Within GGA-PBEsol, θ-CuAl2 symmetric tilt grain boundary (112)[1-10] with substitutional S on Al sites (1.21 at/nm² of solute) (remark: not checked against measurements; may include another fault beside the boundary; a lower structure may exist) is found to have an E_seg at the most stable site vs. the same site type in bulk CuAl2 (negative if bound) of -0.42 eV.